DFT results

At the transition-state theory on r²SCAN+rVV10 level, the isolated Zr adatom on Al(111) at an A step (square microfacet) (remark: this method missed its lab check on barriers; the adatom is metastable, as it's lower once it enters or rearranges the surface) shows a rate constant k(25 °C) per path for hops along the step's lower edge of 2e+07 s⁻¹, a rate constant k(100 °C) per path for hops along the step's lower edge of 2.1e+08 s⁻¹, a rate constant k(250 °C) per path for hops along the step's lower edge of 3.2e+09 s⁻¹ and a rate constant k(400 °C) per path for hops along the step's lower edge of 1.4e+10 s⁻¹.